Calculated properties

Ag5Sn [C2]
functional: r2SCAN
reflectance (450 nm): 73 %
reflectance (550 nm): 74 %
reflectance (633 nm): 77 %
reflectance (650 nm): 78 %

GeRh7 [Fm-3m]
functional: r2SCAN
states at the Fermi level: 0.87 per eV per atom

Nb4InC2N [P-6m2]
functional: r2SCAN
absorption of a small sphere in water (400 to 700 nm): 12 μm²/μm³
absorption of a small sphere in water (700 to 1350 nm): 5.7 μm²/μm³

Hg4Ni [Im-3m]
functional: r2SCAN
reflectance (450 nm): 57 %
reflectance (550 nm): 55 %
reflectance (633 nm): 61 %
reflectance (650 nm): 61 %

AuRh2Zn3 [P4/mmm]
functional: r2SCAN
colour CIELAB (L*): 81
colour CIELAB (a*): 0.00
colour CIELAB (b*): 5
colour CIELAB (C*): 5

Cl6Cs2CuK [Fm-3m]
functional: r²SCAN+rVV10
electron effective mass: 7.90 electron masses

Al5MgPd2 [Immm]
functional: r2SCAN
theoretical band gap: 0.00 eV

HfPt2Sr [P4/mmm]
functional: r2SCAN
nearest neighbours (Hf–Pt): 2.80 Å
nearest neighbours (Sr–Pt): 3.31 Å

Al5Sb3Te3 [Pmm2]
functional: r²SCAN+rVV10 shifted to the HSE06 gap
refractive index at 589 nm (along a): 3.21
refractive index at 589 nm (along b): 3.27
refractive index at 589 nm (along c): 3.27

AuPd2Y6 [Immm]
functional: r2SCAN
states at Fermi level with spin-orbit coupling: 0.91 per eV per atom

Sr3Ir4Zn2 [C2/m]
functional: r2SCAN
nearest neighbours (Ir–Ir): 2.45 Å
nearest neighbours (Ir–Zn): 2.57 Å
nearest neighbours (Sr–Ir): 3.01 Å

double perovskite Ca2FeO6Ta
functional: r²SCAN+U shifted to the HSE06 gap
refractive index at 589 nm (at 5° from c): 2.16
refractive index at 589 nm (nearly perpendicular to the bc plane): 2.17
refractive index at 589 nm (along b): 2.17

CoGa5Hf [P4/mmm]
functional: r2SCAN
states at Fermi level with spin-orbit coupling: 0.33 per eV per atom

Ca3N6Pu2Zr [C2/m]
functional: r2SCAN
mean Bader charge (Ca): 1.45 e
mean Bader charge (Pu): 1.99 e
mean Bader charge (Zr): 2.28 e
mean Bader charge (N): -1.77 e

Cu2RbS4Ta [Ama2]
functional: r2SCAN
mean Bader basin volume (Rb): 29.7 Å³
mean Bader basin volume (Cu): 13.8 Å³
mean Bader basin volume (Ta): 13.8 Å³
mean Bader basin volume (S): 31.1 Å³

Ba3In2P4 [Pnnm]
functional: r²SCAN+rVV10
shear modulus: 26.5 GPa
Young's modulus: 66.2 GPa
Poisson ratio: 0.25
density: 4.68 g/cm³
hydrostatic bulk modulus: 40.9 GPa
universal anisotropy index: 0.94

YAlSe3 [Pm]
functional: r²SCAN+rVV10
bulk over shear modulus: 1.91
longitudinal sound speed: 3.27 km/s
transverse sound speed: 1.82 km/s
mean sound speed: 2.02 km/s
Debye temperature: 192 K
minimum lattice thermal conductivity: 0.39 W/(m K)

Mo6TaV2 [P-1]
functional: r2SCAN
wavelength (dip in reflectance): 410 nm
reflectance (dip in reflectance): 55 %

Cu2In3La3Rh [P-62m]
functional: r2SCAN
reflectance (450 nm): 54 %
reflectance (550 nm): 53 %
reflectance (633 nm): 55 %
reflectance (650 nm): 54 %

double perovskite LuO6RuSr2
functional: r2SCAN
mean spins with what they induce (Ru): 2.91 μB

AlRbSi [P4/nmm]
functional: r2SCAN
states at the Fermi level: 0.16 per eV per atom

BLi2NaO8P2 [P-1]
functional: r2SCAN
elastic constant (C24): -1.3 GPa
elastic constant (C25): 4.0 GPa
elastic constant (C26): -5.5 GPa
elastic constant (C34): -16.9 GPa
elastic constant (C35): -31.0 GPa
elastic constant (C36): -8.7 GPa

Ta2Te6Zr [C2/m]
functional: r²SCAN+rVV10
mean Bader basin volume (Zr): 14.7 Å³
mean Bader basin volume (Ta): 16.0 Å³
mean Bader basin volume (Te): 34.7 Å³

CrGaRu [I4mm]
functional: r2SCAN
formation energy: -0.17 eV per atom